DFT results

At the harmonic transition-state theory on optB88-vdW//rev-vdW-DF2 level, the reaction Rh(EtCp)(chd)* → Rh(EtCp)* + chd* on Rh(211) (chd: 1,3-cyclohexadiene) (remark: the same calculation in rev-vdW-DF2 missed its lab check on barriers; DFT didn't follow the whole path) shows a base-10 logarithm of the forward reaction rate constant in s⁻¹ at 200 °C of 13.0, a base-10 logarithm of the forward reaction rate constant in s⁻¹ at 300 °C of 13.1, a base-10 logarithm of the forward reaction rate constant in s⁻¹ at 400 °C of 13.1, a log10(k_rev/s⁻¹) at 300 °C, per site at unit coverages of -2.4 and a log10 of the reactive uptake coefficient per gas-surface collision at T = 300 °C of 0.0.
According to HSE06 (relaxed in HSE06), an O vacancy holding two H in amorphous In-Ga-Zn oxide (In:Ga:Zn = 1:1:2) (Fermi level at the conduction band minimum, against ½O2 and ½H2) (remark: a learned potential made the glass; not checked against measurements) has a formation energy spread (1σ) over sites at charge +2 of 0.22 eV and a formation energy spread (1σ) over sites at charge 0 of 0.29 eV.
At the r²SCAN level, Ta at the coincidence interface of Cu(111) with N-terminated WC-type TaN(0001) (one solute atom per 0.66 nm², matched at 4:3 surface cells, rotated by 30°, TaN strained by -0.6% and -0.6%) (remark: this method missed its lab check; an idealized interface, with no sites tried inside the TaN; the two sides sheared, so it depends on the coverage; the fracture surfaces are metastable) shows a Rice-Wang change in work of separation per solute atom, solute on the TaN fracture surface (negative if embrittling) of -0.44 eV and a change in Griffith work of interfacial separation due to the solute, per unit area, solute on the TaN free surface after cleavage of -0.11 J m-2.
According to r2SCAN+rVV10, the polar Pca2₁ phase of ZrO2 with 3.12 cat.% Ca and 6.25 cat.% Nb (fully relaxed, single Zr29Nb2CaO64 SQS) has an effective coordination number around O of 3.3 and an average first-shell bond length of O of 2.137 Å.
At the PBEsol + Kubo-Greenwood level, a random distribution of interstitial oxygen in TiSi (Pnma) (defect-to-lattice-site ratio 6.2:100, frozen ions, orientationally averaged) (remark: not checked against measurements; may be somewhat high, as the method gives the perfect crystal a resistivity too; the host has few or slow carriers, so it may be off severalfold) shows a residual resistivity ρ_0 of 163 μΩ cm and a specific residual resistivity of the defects ρ_0/c of 26 μΩ cm per % of sites.
According to LAK on r2SCAN geometries, an In atom (neighbours O at 2.09, 2.12, 2.19, 2.20 and 2.20 Å; nearest metal Ga at 2.92 Å; 6.23 Å from the defect) at an O vacancy holding one H (charge 0; as H on metal; the missing O was bonded to 1 In, 1 Ga and 1 Zn; nearest metals Ga at 1.8 Å, Zn at 2.1 Å, In at 2.5 Å, Zn at 2.7 Å and Zn at 3.2 Å) in amorphous InGaZnO4 (remark: a learned potential made the glass; it may ionize in a larger cell; this form is never the stable one in HSE06) has a s-like net spin within the atom's PAW radius of 0.003 electrons, an atomic p spin population (PAW sphere) of -0.001 electrons and a n_d↑ − n_d↓ in the atom's PAW sphere of 0.000 electrons.
At the r2SCAN+rVV10 level, the reaction O-H* + O-SiH2(NHtBu)* → (O)2SiH2* + tBuNH2 (later ligand exchange; following O-H* + SiH2(NHtBu)2 → O-SiH2(NHtBu)* + tBuNH2; the grafted Si is bonded to one O of the surface) on amorphous SiO2 with 4.1 OH/nm² (surface supercell of 1.45 nm²) (remark: one patch of a glass that a learned potential made) shows a net charge of the reacting O atom from Bader analysis of the transition state of -1.57 e, a net charge of the reacting H atom from Bader analysis of the transition state of 0.52 e, a net charge of the reacting Si atom from Bader analysis of the transition state of 3.02 e and a net charge of the reacting N atom from Bader analysis of the transition state of -1.40 e.
At the r2SCAN+rVV10 level, layered hexagonal ZnO with buckling suppressed by constraint (epitaxially strained to the (0001) plane of the wurtzite phase at -2% biaxial strain) shows an effective coordination number around Zn of 3.0, an average first-shell bond length of Zn of 1.827 Å, an effective coordination number around O of 3.0 and an average first-shell bond length of O of 1.827 Å.
At the HISS level, a +2 charged peroxide defect (self-trapped holes) in amorphous Ga2O3 (within a few Å of an O site at E_V, initial d(O–Ga) = 1.84, 1.92, 2.11 Å) (remark: a learned potential made the glass; not checked against measurements, and a related check on crystals missed; a single hole may be bound too weakly; one site in one model; a lower form of another sort isn't counted) shows an effective correlation energy U of -1.13 eV.
At the binary-encounter-Bethe (BEB) theory on Hartree-Fock orbitals with an ωB97M-V threshold level, gaseous CoBr(CO)3 (name: bromotricarbonylcobalt) (remark: not checked against measurements; Hartree-Fock's electronic state may differ from DFT's; a ground state's spin is unsure) shows an electron-impact total ionization cross section (TICS) at 10 eV of 0.0677 Å², an electron-impact total ionization cross section (TICS) at 12 eV of 0.811 Å², an electron-impact total ionization cross section (TICS) at 15 eV of 2.17 Å², an electron-impact total ionization cross section (TICS) at 20 eV of 4.29 Å², an electron-impact total ionization cross section (TICS) at 30 eV of 8.36 Å² and an electron-impact total ionization cross section (TICS) at 50 eV of 12.2 Å².
At the LDA on r2SCAN+rVV10 geometries level, a freestanding (011)-oriented HfO2 thin film 8 cation layers thick, cut from the ferroelectric orthorhombic Pca2_1 phase (polar axis along c, 1×2 cell, F⁻ adsorption on the positive face and F-for-O substitution on the negative face, 3 of each per 74 Å² cell) (remark: not checked against measurements; includes the effect of the field from its faces' net charge; it may have no barrier to the lower form; only metastable) shows an area-normalized excess energy ΔE/2A (average of both faces, relative to the crystal and free HF and H2O at 0 K) of 0.881 J m-2 and an energy measured from bulk monoclinic (P21/c) and reservoirs of free HF and H2O at 0 K of 303.8 meV per cation.
At the PBE0-D3(BJ)//ωB97X-D3(BJ) level, the gas-phase dissociative ionization e⁻ + GaCl(OiPr) → Ga(OiPr)⁺ + Cl + 2 e⁻ (remark: not checked against measurements) shows a thermochemical reaction threshold ΔE(0 K) of 10.90 eV.